Calculated properties

* monoclinic ZrO2 (P21/c), Ta on Zr's site, charge 0, spin 1/2, about C1 symmetry, nucleus: O with 1 Ta at 2.12 Å and 3 Zr at 2.16 to 2.27 Å, 2.12 Å from the atom with the most spin: DD-PBE0 on HSE06 geometries (remark: the sign means little, as η is near 1) electric quadrupole interaction constant eQV_zz/h of O-17 1.08 MHz
* amorphous phase of LaAlO₃, reaction Al-O + H2O → Al-OH + H-O of one molecule with one Al-O bond, at one 1.75 Å bond picked as typical, with the attacked Al bonded to 4 O, and the leaving O to 2 Al and 2 La at angles of 85°, 121° and 126° to the bond: PBE0-D3(BJ) on r2SCAN+rVV10 geometries (remark: barely checked against measurements; a learned potential made the glass; other bonds change too; probably about 0.2 eV too low, to judge by coupled cluster on molecules; the search is unsure in glasses with a metal; includes the molecule's move from another atom, where it may react more easily) E_TS − E(lowest state of the molecule beside the bond) 0.70 eV